Cu (Fm-3m), substitutional W-Cl pair (both on Cu sites), supercell, N_sites = 108
functional: PBEsol on rescaled r²SCAN geometries
remark: not checked against measurements; only an order of magnitude, with no vibrational entropy
log10 of the equilibrium association constant K = [XY]/([X][Y]) in dilute solution at 100 °C (pair and free-solute concentrations per host atom): 2.8
log10 of the equilibrium association constant K = [XY]/([X][Y]) in dilute solution at 400 °C (pair and free-solute concentrations per host atom): 2.3

Al (Fm-3m), Ti on one Al site paired with F displaced from the center of a second, vacant Al site, supercell, N_sites = 108
functional: r²SCAN
remark: not checked against measurements; may include binding to the vacancy beside F; the interaction reaches far, so further shells and periodic images may matter; may not be converged with the k-mesh; only an order of magnitude, with no vibrational entropy
log10 of the equilibrium association constant K = [XY]/([X][Y]) in dilute solution at 100 °C (pair and free-solute concentrations per host atom): 2.2
log10 of the equilibrium association constant K = [XY]/([X][Y]) in dilute solution at 400 °C (pair and free-solute concentrations per host atom): 1.7